DFT results

LAK on r2SCAN geometries predicts that an O atom (bonded to 1 In and 2 Ga; 2.92 Å from the defect) at interstitial H (charge -1; as H on metal; nearest metals Ga at 1.5 Å, Ga at 3.0 Å, Ga at 3.0 Å, Ga at 3.2 Å and Ga at 3.3 Å) in a-In-Ga-O (cation ratio In:Ga = 1:5) (remark: such values missed their lab check; a learned potential made the glass; usually not the lowest form at this charge) has a nuclear quadrupole coupling constant C_Q of ¹⁷O of 4.23 MHz.
LAK on r2SCAN geometries predicts that an O atom (neighbours Ga at 1.79 Å (which has 4 O), Ga at 1.91 Å (5 O), Ga at 2.01 Å (4 O); 2.52 Å from the defect) at interstitial H (charge -1; as H on metal; nearest metals Ga at 1.6 Å, Ga at 2.3 Å, Ga at 2.6 Å, Ga at 3.0 Å and Ga at 3.2 Å) in a-Ga-Zn-O (cation ratio Ga:Zn = 5:1) (remark: such values missed their lab check; a learned potential made the glass; usually not the lowest form at this charge) has a nuclear quadrupole coupling constant C_Q of ¹⁷O of 5.20 MHz and a ηQ of 0.69.
HSE06 on r2SCAN geometries predicts that an O atom (bonded to 1 In and 2 Ga; 2.87 Å from the defect) at an O vacancy (charge 0; the missing O was bonded to 3 Ga; nearest metals Ga at 1.5 Å, Ga at 1.5 Å, Ga at 2.4 Å, Ga at 3.0 Å and Ga at 3.0 Å) in a-In-Ga-O (cation ratio In:Ga = 1:2) (remark: such values missed their lab check; a learned potential made the glass) has a nuclear quadrupole coupling constant C_Q of ¹⁷O of 5.25 MHz.
LAK on r2SCAN geometries gives an O atom (bonded to 2 In, 1 Ga and 1 Zn; 3.42 Å from the defect) at interstitial H (charge -1; as a hydroxyl; nearest metals Ga at 2.3 Å, Zn at 2.4 Å, Zn at 2.7 Å, In at 2.8 Å and Ga at 2.8 Å) in amorphous InGaZnO_x (In/Ga/Zn molar ratio 1/3/2) (remark: such values missed their lab check; a learned potential made the glass; metals trap two of the electrons, and in HSE06 such forms are almost never as stable as charge +1; includes a lasting rearrangement of the glass) a nuclear quadrupole coupling constant C_Q of ¹⁷O of 2.87 MHz.
HSE06 on r2SCAN geometries gives an O atom (bonded to 4 Zn; 3.48 Å from the defect) at interstitial H (charge +1; as a hydroxyl; nearest metals Zn at 2.2 Å, Zn at 2.5 Å, In at 2.7 Å, In at 2.8 Å and Zn at 2.8 Å) in amorphous In-Zn oxide (In:Zn = 1:3) (remark: such values missed their lab check; a learned potential made the glass) a nuclear quadrupole coupling constant C_Q of ¹⁷O of 1.26 MHz.
r2SCAN meta-GGA predicts that an O atom (neighbours Ga at 1.75 Å (which has 3 O), Ga at 1.81 Å (4 O); 2.66 Å from the defect) at an O vacancy (charge +2; the missing O was bonded to 3 Ga; nearest metals Ga at 2.4 Å, Ga at 2.5 Å, Ga at 2.7 Å, Ga at 3.1 Å and Ga at 3.7 Å) in amorphous-phase Ga2O3 (remark: such values missed their lab check; a learned potential made the glass; includes a lasting rearrangement of the glass; the sign means little, as η is near 1) has a nuclear quadrupole coupling constant C_Q of ¹⁷O of 4.92 MHz and a ηQ of 0.91.
r2SCAN meta-GGA gives an O atom (bonded to 4 Zn; 3.90 Å from the defect) at an O vacancy (charge 0; the missing O was bonded to 1 In and 3 Zn; nearest metals Zn at 1.6 Å, Zn at 2.1 Å, Zn at 2.3 Å, In at 2.6 Å and Zn at 3.3 Å) in a-In-Zn-O (cation ratio In:Zn = 1:5) (remark: such values missed their lab check; a learned potential made the glass) a nuclear quadrupole coupling constant C_Q of ¹⁷O of 1.29 MHz and a ηQ of 0.34.
r2SCAN with semicore states gives an O atom (bonded to 4 In at 2.07 to 2.32 Å) in amorphous In-Ga-Zn oxide (In:Ga:Zn = 3:2:1) (defect-free, quenched sample 3) (remark: such values missed their lab check; a learned potential made the glass) a nuclear quadrupole coupling constant C_Q of ¹⁷O of 2.62 MHz.
LAK on r2SCAN geometries gives an O atom (bonded to 1 In and 2 Ga; 3.46 Å from the defect) at interstitial H (charge +1; as a hydroxyl; nearest metals Zn at 2.3 Å, Zn at 2.5 Å, Ga at 2.7 Å, Ga at 3.0 Å and In at 3.0 Å) in a-InGaZnO4 obtained at a quenching rate of 270 K ps⁻¹ (remark: such values missed their lab check; a learned potential made the glass) a nuclear quadrupole coupling constant C_Q of ¹⁷O of 4.68 MHz.
HSE06 on r2SCAN geometries predicts that an O atom (bonded to 1 In and 2 Ga; 3.49 Å from the defect) at an O vacancy (charge +2; the missing O was bonded to 1 In and 2 Ga; nearest metals In at 2.2 Å, Ga at 2.4 Å, Ga at 2.8 Å, In at 2.9 Å and In at 3.4 Å) in a-In-Ga-O (cation ratio In:Ga = 1:1) (remark: such values missed their lab check; a learned potential made the glass; includes a lasting rearrangement of the glass) has a nuclear quadrupole coupling constant C_Q of ¹⁷O of 5.17 MHz.
LAK on r2SCAN geometries gives an O atom (bonded to 4 Zn; 3.51 Å from the defect) at interstitial H (charge -1; as a hydroxyl; nearest metals Zn at 2.5 Å, Zn at 2.5 Å, Zn at 3.3 Å, Zn at 3.4 Å and Zn at 3.6 Å) in a-Ga-Zn-O (cation ratio Ga:Zn = 1:5) (remark: such values missed their lab check; a learned potential made the glass; it may ionize in a larger cell; metals trap two of the electrons, and in HSE06 such forms are almost never as stable as charge +1) a nuclear quadrupole coupling constant C_Q of ¹⁷O of 1.61 MHz.
r2SCAN with semicore states predicts that an O atom (bonded to 2 Ga and 1 Zn at 1.87 to 1.93 Å) in amorphous In-Ga-Zn oxide (In:Ga:Zn = 1:4:1) (defect-free, quenched sample 3) (remark: such values missed their lab check; a learned potential made the glass; the sign means little, as η is near 1) has a nuclear quadrupole coupling constant C_Q of ¹⁷O of 4.51 MHz.
r2SCAN meta-GGA gives an O atom (bonded to 2 Ga and 1 Zn; 3.69 Å from the defect) at interstitial H (charge +1; as a hydroxyl; nearest metals Ga at 2.4 Å, Zn at 2.4 Å, Ga at 2.7 Å, Ga at 2.7 Å and Zn at 2.9 Å) in a-Ga-Zn-O (cation ratio Ga:Zn = 1:1) (remark: such values missed their lab check; a learned potential made the glass; includes a lasting rearrangement of the glass) a nuclear quadrupole coupling constant C_Q of ¹⁷O of 5.77 MHz and a ηQ of 0.43.
r2SCAN meta-GGA predicts that an O atom (bonded to 3 In and 1 Zn; 2.64 Å from the defect) at an O vacancy holding two H (charge 0; as two H on metals; the missing O was bonded to 2 In and 2 Zn; nearest metals Zn at 2.1 Å, In at 2.3 Å, In at 2.5 Å, In at 3.0 Å and Zn at 3.3 Å) in a-In-Zn-O (cation ratio In:Zn = 2:1) (remark: such values missed their lab check; a learned potential made the glass; includes a lasting rearrangement of the glass) has a nuclear quadrupole coupling constant C_Q of ¹⁷O of 3.60 MHz and a ηQ of 0.02.
HSE06 on r2SCAN geometries gives an O atom (bonded to 4 In; 2.74 Å from the defect) at an O vacancy holding two H (charge 0; as two H on metals; the missing O was bonded to 3 In and 1 Ga; nearest metals In at 2.1 Å, Ga at 2.2 Å, In at 2.3 Å, In at 2.4 Å and In at 3.3 Å) in amorphous In-Ga oxide (In:Ga = 3:1) (remark: such values missed their lab check; a learned potential made the glass) a nuclear quadrupole coupling constant C_Q of ¹⁷O of 2.17 MHz.
LAK on r2SCAN geometries predicts that an O atom (neighbours Zn at 1.90 Å (which has 4 O), Zn at 1.93 Å (3 O), Zn at 1.98 Å (2 O); 2.61 Å from the defect) at an O vacancy with one H 2.9 Å away (charge -1; as H on metal; the missing O was bonded to 1 Ga and 3 Zn; the metals nearest to the vacant site are Zn at 1.7 Å, Ga at 1.7 Å, Zn at 1.7 Å, Zn at 2.6 Å and Zn at 2.9 Å) in amorphous InGaZnO_x (In/Ga/Zn molar ratio 1/3/6) (remark: such values missed their lab check; a learned potential made the glass; metals trap two of the electrons, and in HSE06 such forms are almost never as stable as charge +1) has a nuclear quadrupole coupling constant C_Q of ¹⁷O of 2.33 MHz and a ηQ of 0.72.
r2SCAN meta-GGA predicts that an O atom (bonded to 2 In and 1 Ga; 3.35 Å from the defect) at interstitial H (charge -1; as H on metal; nearest metals In at 1.8 Å, In at 2.0 Å, In at 3.0 Å, In at 3.4 Å and Ga at 3.5 Å) in a-In-Ga-O (cation ratio In:Ga = 2:1) (remark: such values missed their lab check; a learned potential made the glass; usually not the lowest form at this charge; includes a lasting rearrangement of the glass) has a nuclear quadrupole coupling constant C_Q of ¹⁷O of 5.51 MHz and a ηQ of 0.24.
LAK on r2SCAN geometries predicts that an O atom (bonded to 1 In, 2 Ga and 1 Zn at 1.87 to 2.32 Å) in amorphous InGaZnO_x (In/Ga/Zn molar ratio 2/3/1) (defect-free, quenched sample 3) (remark: such values missed their lab check; a learned potential made the glass) has a nuclear quadrupole coupling constant C_Q of ¹⁷O of 2.43 MHz.
LAK on r2SCAN geometries gives an O atom (bonded to 2 Ga and 1 Zn; 3.80 Å from the defect) at an O vacancy (charge +2; the missing O was bonded to 2 Ga and 1 Zn; nearest metals Zn at 1.7 Å, Ga at 2.2 Å, Ga at 2.6 Å, Ga at 3.1 Å and Zn at 3.1 Å) in a-Ga-Zn-O (cation ratio Ga:Zn = 2:1) (remark: such values missed their lab check; a learned potential made the glass; includes a lasting rearrangement of the glass) a nuclear quadrupole coupling constant C_Q of ¹⁷O of 4.53 MHz.
r2SCAN with semicore states gives an O atom (bonded to 3 In and 1 Zn at 2.07 to 2.27 Å) in a-In-Zn-O (cation ratio In:Zn = 5:1) (defect-free, quenched sample 3) (remark: such values missed their lab check; a learned potential made the glass) a nuclear quadrupole coupling constant C_Q of ¹⁷O of 2.54 MHz.
r2SCAN with semicore states gives an O atom (bonded to 2 Ga and 1 Zn at 1.85 to 1.97 Å) in amorphous Ga-Zn oxide (Ga:Zn = 1:2) (defect-free, quenched sample 6) (remark: such values missed their lab check; a learned potential made the glass) a nuclear quadrupole coupling constant C_Q of ¹⁷O of 4.80 MHz.
LAK on r2SCAN geometries predicts that an O atom (bonded to 3 In at 2.06 to 2.11 Å) in amorphous InGaZnO_x (In/Ga/Zn molar ratio 5/1/6) (defect-free, quenched sample 6) (remark: such values missed their lab check; a learned potential made the glass) has a nuclear quadrupole coupling constant C_Q of ¹⁷O of 4.57 MHz.
r2SCAN meta-GGA gives an O atom (bonded to 3 In; 2.91 Å from the defect) at an O vacancy (charge 0; the missing O was bonded to 4 In; nearest metals In at 1.9 Å, In at 2.3 Å, In at 2.6 Å, In at 2.6 Å and In at 2.8 Å) in amorphous InGaZnO_x (In/Ga/Zn molar ratio 3/1/1) (remark: such values missed their lab check; a learned potential made the glass; it may ionize in a larger cell) a nuclear quadrupole coupling constant C_Q of ¹⁷O of 6.23 MHz and a ηQ of 0.39.
LAK on r2SCAN geometries predicts that an O atom (bonded to 2 In and 2 Ga; 3.92 Å from the defect) at an O vacancy with one H 3.4 Å away (charge -1; as H on metal; the missing O was bonded to 3 In and 1 Zn; the metals nearest to the vacant site are Ga at 1.6 Å, In at 1.7 Å, In at 2.4 Å, Zn at 3.0 Å and In at 3.6 Å) in amorphous In-Ga-Zn oxide (In:Ga:Zn = 2:1:1) (remark: such values missed their lab check; a learned potential made the glass; metals trap two of the electrons, and in HSE06 such forms are almost never as stable as charge +1) has a nuclear quadrupole coupling constant C_Q of ¹⁷O of -2.57 MHz.